DFT results

Calculations on a Ni-on-Ge substitution (Ni_Ge) in rutile GeO2 (space group P4_2/mnm) (charge -2, spin 1, about D2h symmetry, nucleus: Ge with 6 O at 1.80 to 1.93 Å, 3.43 Å from the atom with the most spin, mean of 4 alike) with PBEsol on HSE06 geometries (remark: the isotropic part lacks core polarization) yield a ⁷³Ge Fermi contact hyperfine interaction of -7.05 MHz and a ⁷³Ge dipolar hyperfine constant T (A∥ = a_iso + 2T) of -0.12 MHz.